Crystal	Space group	Case	Method	Remark	Result
Mg$_{3}$RhIn$_{3}$	P6$_{3}$/mmc, hexagonal	-	WC	-	near-Fermi-level density of states (DOS, window half-width ≈ 0.4 eV) 0.377 states/eV per atom
TaMnNi$_{6}$	P4/mmm, tetragonal	-	BEEF-vdW	-	near-Fermi-level density of states (DOS, window half-width ≈ 0.4 eV) 0.650 states/eV per atom; near-E$_{F}$ spin polarization 11.81 %; maximum atom-resolved spin moment 3.617 μB
YScFe$_{2}$CGe$_{2}$	Cm, monoclinic	-	r²SCAN+rVV10	-	near-Fermi-level density of states (DOS, window half-width ≈ 0.4 eV) 0.501 states/eV per atom
CaLa6Te8	I4/mmm	neutral Ca-on-La antisite, 30-atom cell	PBEsol	doubtful	near-Fermi-level density of states (DOS, window half-width ≈ 0.4 eV) 0.436 states/eV per atom
Ta$_{2}$Pd	Fmmm, orthorhombic	Nb on the Ta site (Nb$_{\mathrm{Ta}}$), 1 in every 18 substituted	HSE06	-	near-Fermi-level density of states (DOS, window half-width ≈ 0.4 eV) 0.644 states/eV per atom
LaCo$_{4}$B	P6/mmm, hexagonal	-	PBEsol	-	near-Fermi-level density of states (DOS, window half-width ≈ 0.4 eV) 1.145 states/eV per atom; near-E$_{F}$ spin polarization -53.91 %; maximum atom-resolved spin moment 1.618 μB
Co$_{2}$AlSi$_{2}$	P-3m1, trigonal	In on the Co site (In$_{\mathrm{Co}}$), 1 in every 12 substituted	optB88-vdW	-	near-Fermi-level density of states (DOS, window half-width ≈ 0.4 eV) 0.262 states/eV per atom
Zr$_{6}$PdIn	Pm-3, cubic	neutral vacancy on the Pd sublattice (V$_{\mathrm{Pd}}$), 32-atom host supercell	r²SCAN+SOC	-	near-Fermi-level density of states (DOS, window half-width ≈ 0.4 eV) 1.035 states/eV per atom
CoPd$_{2}$Ni	R3m, rhombohedral	-	PBEsol	-	near-Fermi-level density of states (DOS, window half-width ≈ 0.4 eV) 1.244 states/eV per atom; near-E$_{F}$ spin polarization -52.83 %; maximum atom-resolved spin moment 1.872 μB
D019 Ti$_{3}$Sn	-	-	HSEsol	-	near-Fermi-level density of states (DOS, window half-width ≈ 0.4 eV) 0.793 states/eV per atom
ZrTi$_{6}$Sn$_{4}$	C2/m, monoclinic	Al on the Sn site (Al$_{\mathrm{Sn}}$) (12-fold site), 1 in every 12 substituted	vdW-DF2	-	near-Fermi-level density of states (DOS, window half-width ≈ 0.4 eV) 1.110 states/eV per atom
Sr2InAuN2	P4mm	-	rMS-RPBEl	-	near-Fermi-level density of states (DOS, window half-width ≈ 0.4 eV) 0.697 states/eV per atom
D03 Mn$_{3}$Si	-	Cu on the Si site (Cu$_{\mathrm{Si}}$), 1 in every 8 substituted	r2SCAN	doubtful: the cells may be in different spin or electronic states, so their differences needn't come from the stated change	near-Fermi-level density of states (DOS, window half-width ≈ 0.4 eV) 0.654 states/eV per atom; near-E$_{F}$ spin polarization -22.70 %; total spin moment per cell 70.42 μB; maximum atom-resolved spin moment 3.317 μB
2H-NbSe$_{2}$	-	Sb on the Se site (Sb$_{\mathrm{Se}}$), 1 in every 36 substituted	r2SCAN	doubtful: the cells may differ in a second way, such as a distortion that only some of them made, so their differences needn't come from the stated change	near-Fermi-level density of states (DOS, window half-width ≈ 0.4 eV) 0.661 states/eV per atom
Hf$_{3}$TiSe$_{6}$Te$_{2}$	P2/m, monoclinic	-	r2SCAN	-	near-Fermi-level density of states (DOS, window half-width ≈ 0.4 eV) 0.251 states/eV per atom
CaIn$_{2}$SnTe$_{4}$	P2/m, monoclinic	neutral interstitial Te (Te$_{\mathrm{i}}$), 32-atom host supercell	r²SCAN+SOC	-	near-Fermi-level density of states (DOS, window half-width ≈ 0.4 eV) 0.357 states/eV per atom
TaIr$_{3}$	R-3m, rhombohedral	-	PBEsol	-	near-Fermi-level density of states (DOS, window half-width ≈ 0.4 eV) 0.400 states/eV per atom; isotropic shear modulus μ (Hill approximation) 214.4 GPa; aggregate Young's modulus Y (VRH) 535.6 GPa; C$_{11}$ 660.6 GPa; C$_{12}$ 212.3 GPa; C$_{13}$ 185.7 GPa
TaW$_{3}$S$_{2}$Se$_{6}$	P3m1, trigonal	Bi on the S site (Bi$_{\mathrm{S}}$) (site 2 of 2), 1 in every 6 substituted	HSE06+D3(BJ)	-	near-Fermi-level density of states (DOS, window half-width ≈ 0.4 eV) 0.259 states/eV per atom
Al3N2As	P3m1	neutral N vacancy (site 1 of 4), 48-atom cell	r²SCAN+SOC	-	near-Fermi-level density of states (DOS, window half-width ≈ 0.4 eV) 0.126 states/eV per atom
Zr$_{6}$FeSi$_{2}$	P31m, trigonal	Pb on the Si site (Pb$_{\mathrm{Si}}$), 1 in every 6 substituted	PBEsol	-	near-Fermi-level density of states (DOS, window half-width ≈ 0.4 eV) 1.014 states/eV per atom
ZrNi$_{2}$Al$_{5}$	I4/mmm, tetragonal	W on the Zr site (W$_{\mathrm{Zr}}$), 1 in every 5 substituted	r²SCAN+SOC	-	near-Fermi-level density of states (DOS, window half-width ≈ 0.4 eV) 0.276 states/eV per atom
PtCu$_{3}$Al	R3m, rhombohedral	neutral vacancy on the Pt sublattice (V$_{\mathrm{Pt}}$), 35-atom host supercell	GAM	-	near-Fermi-level density of states (DOS, window half-width ≈ 0.4 eV) 0.394 states/eV per atom
V$_{3}$Mn$_{2}$Co	P4/mmm, tetragonal	neutral Mn antisite on the Co site (Mn$_{\mathrm{Co}}$), 24-atom host supercell	PBEsol	-	near-Fermi-level density of states (DOS, window half-width ≈ 0.4 eV) 0.741 states/eV per atom; near-E$_{F}$ spin polarization 22.70 %; total spin moment per cell 4.443 μB; maximum atom-resolved spin moment 1.077 μB
L21 NbCo$_{2}$Al	-	Mg on the Co site (Mg$_{\mathrm{Co}}$), 1 in every 16 substituted	r2SCAN	-	near-Fermi-level density of states (DOS, window half-width ≈ 0.4 eV) 0.230 states/eV per atom; near-E$_{F}$ spin polarization 71.17 %; total spin moment per cell 15 μB; maximum atom-resolved spin moment 1.292 μB